First-principles data

| crystal | space group | case | theory | remark | result |
|---|---|---|---|---|---|
| monoclinic zirconium oxide | - | magnesium-germanium pair (Mg_Zr–Ge_Zr), charge -1, spin 1/2, about C1 symmetry, nucleus: Mg with 6 O at 2.07 to 2.32 Å, part of the defect, 2.91 Å from the atom with the most spin | r2SCAN on HSE06 geometries | this charge is never the stable one | ²⁵Mg nuclear quadrupole coupling constant 8.15 MHz; site spin magnetisation (Voronoi-cell integration) 0.002 electrons |
| 2H-MoTe2 (P63/mmc) with As on 1% of the Te sites (2.6×10²⁰ cm⁻³) | - | bulk layered crystal, periodic array of neutral dopants, at the undoped r2SCAN+rVV10 lattice, no spin-orbit coupling | r2SCAN on r2SCAN+rVV10 geometries | not checked against measurements | K conduction valley energy referenced to the CBM in the undoped host 0.138 eV; Δ energy of the K conduction valley above the CBM, doped vs. undoped -0.012 eV; depth of the valence valley at K below the valence band edge in the undoped host 0.071 eV; doping-induced change in the K valence valley depth beneath the valence band top 0.042 eV |
| hydroxylated hexagonal La2O3(0001) (10.0 OH/nm²) | - | O atom (in C2H3O2; bonded to C, and to La of the surface; accepting an H bond from O; one of 2 alike) of reacted acetic acid (split into C2H3O2 (on La) and H (on O)), coverage 0.83 per nm² | HSE06 ΔSCF on r2SCAN+rVV10 geometries | its lab check passed, but had no case like this; one of several forms of this termination; the surface is metastable, as it has a lower form; the substrate's O line converged slowly; other products may be lower; a little less sure, as it converged slowly | O 1s chemical shift referenced to the substrate's own O 1s line 3.31 eV |
| an extra Sn atom in amorphous Ti47N33O20 | - | relaxed from the largest voids, mean over sites | RPBE on r2SCAN geometries | the same calculation in r2SCAN missed its lab check; a learned potential made the glass; some hops end in hardly any well; other atoms move most in some hops; single hops understate the barrier to diffusion | minimum single-hop barrier 2.17 eV; E_sol at the saddle point of the easiest hop, referenced to bulk Sn 4.30 eV |
| amorphous-phase WO3 | - | one Ar atom, at one cell's bottleneck, centred 2.92 Å from the nearest atom of the undisturbed glass, closest contact Ar to O 2.99 Å | transition-state theory on r2SCAN+rVV10 | not checked against measurements; a learned potential made the glass; its cells are open ones, with large voids; may hold only below about 10^5 Pa; uncertain by an order of magnitude or more; a real film may be far more permeable | log10 P at 25 °C for that cell (dilute-gas permeability P in mol/(m·s·Pa)) -12.3 |
| a Si vacancy near the interface of pseudomorphic Ge on Si(001) | - | 0.7 Å into the Si from interface 1, at a site bonded to 2 Ge + 2 Si | r2SCAN | one site in one model; one charge is only metastable; a nearby site is lower; a lower state of another sort isn't counted; the same calculation in HSE06 missed its lab check | 0/-1 trap level above the germanium valence band edge -0.28 eV; -1/-2 trap level above the germanium valence band edge -0.06 eV |
| hydroxylated α-Al2O3(0001) (15.3 bridging OH/nm²) | - | band of the antisymmetric C-H stretch of CH3 bonded to Si (the higher in wavenumber of 2 such; 2 modes per cell) at the reacting site after the step O-H* + O-SiMe2(NMe2)* → (O)2SiMe2* + HNMe2 (earlier: SiMe2(NMe2)2 binds at O-H and loses NMe2 as HNMe2), 1.4 nm² cell | r2SCAN+rVV10 | such values missed their lab check in r2SCAN+rVV10; the product may have lower forms | lowest harmonic frequency in the band 3118 1/cm; position of the band's highest-lying mode in the harmonic approximation 3140 1/cm |
| elementary step *N2O → *N2 + *O on Ru(0001) in the presence of 1.9 adsorbed MeCp per nm² | - | 1.59 nm² cell | rev-vdW-DF2 | - | transition-state N–O bond length for the bond being broken 1.69 Å; abs(ν_imag) at the TS, rigid slab 439 1/cm; transition-state net Bader charge of the adsorbate -1.32 e; ZPE correction to the forward barrier -0.03 eV |
| amorphous SiO2 surface with 1.4 free OH/nm² | - | etch step (*O)Si(OH)3 + H2O(g) + H2O(g) → *OH + H2O(g) + Si(OH)4(g) (H2O breaking the last Si-O back bond, with a second H2O as the proton's relay; once the site has reacted with 2 H2O), at the Si that starts bonded to O at 1.62, O at 1.62, O at 1.63 and O at 1.64 Å, whose 1.64 Å bond breaks, 1.45 nm² cell | transition-state theory on rev-vdW-DF2//r2SCAN+rVV10 | r2SCAN+rVV10 missed its lab check on barriers; a higher saddle may lie on the way; one patch of a glass that a learned potential made; one site of one small amorphous model; the products lie above the transition state; the surface is metastable, as it has a lower form | common logarithm of the rate coefficient in s⁻¹ for crossing the barrier from the adsorbed state at 25 °C -4.8; common logarithm of the rate coefficient in s⁻¹ for crossing the barrier from the adsorbed state at 250 °C 2.3; common logarithm of the rate coefficient in s⁻¹ for crossing the barrier from the adsorbed state at 600 °C 6.0 |
| Si2N2O | Cmc21 | B on Si's site, net spin 2 μB at charge +1 and 1 μB at charge 0 | HSE06 | the carrier changes its orbital on the way; from an extrapolated curve; such barriers missed their lab check, and real ones can be far lower | hole capture barrier from Marcus theory (initial charge state 0) 0.10 eV |
| Ge(100) 2×1 with both atoms of every dimer bearing one H, after 0.8 HCl per nm² have adsorbed | - | removal of one surface atom as GeH2(g), 1.28 nm² cell | RPBE//r2SCAN+rVV10 | not checked against measurements; a rebuilt layer, which a real surface needn't reach; an upper bound | lowest removal energy found among the sites, with any ligands supplied by the surface 2.63 eV |
| Σ3 (112)[1-10] symmetric tilt CSL boundary in CsCl-type IrAl with Al substituted by Zn | - | one solute atom per 0.88 nm² | PBEsol | not checked against measurements | minimum segregation energy over all sites, relative to a substitutional site in bulk IrAl (negative if bound) -0.04 eV |
| monoclinic HfO2 | P21/c | Nb on Hf's site next to Sc on Hf's site, charge -1, spin 1/2, about C1 symmetry, nucleus: Sc with 7 O at 2.06 to 2.31 Å, part of the defect, 3.85 Å from the atom with the most spin | DD-PBE0 on HSE06 geometries | not checked against measurements | e²qQ/h of ⁴⁵Sc -8.51 MHz |
| orthorhombic Sb2Se3 | Pnma | F on Se's site, on the 4c site with 3 Sb neighbours at a mean 2.87 Å, with the pure elements as reservoirs | rev-vdW-DF2 with HSE06 band edges | not checked against measurements | formation energy ΔEf with the Fermi level at the center of the bandgap -2.26 eV; preferred defect charge q with the electron chemical potential at mid-gap 1 e |
| ordered Hf0.5Zr0.5O2 | Pc | antimony on the hafnium site (Sb_Hf), polar orthorhombic phase, Hf and Zr in alternate (001) planes, charge 0, spin 1/2, about C1 symmetry, nucleus: O with 1 Sb at 2.04 Å, 1 Hf at 2.13 Å and 1 Zr at 2.17 Å, 2.04 Å from the atom with the most spin | HSE06 | this charge is never the stable one | p-projected spin magnetization within the atom's PAW sphere 0.108 electrons |
| splitting of surface-bound SiH3N(C(CH3)(NCH(CH3)2))(CH(CH3)2) into surface-bound SiH3 and N,N'-diisopropylacetamidinate fragments on the Si-terminated (111) face of NiSi2 | - | iPr-amd: N,N'-diisopropylacetamidinate | harmonic transition-state theory on r2SCAN+rVV10//rev-vdW-DF2 | the same calculation in rev-vdW-DF2 missed its lab check on barriers; a lower, chelated state may have been missed | 200 °C forward rate constant, log10(k/s⁻¹) 8.3; 300 °C forward rate constant, log10(k/s⁻¹) 8.8; 400 °C forward rate constant, log10(k/s⁻¹) 9.1 |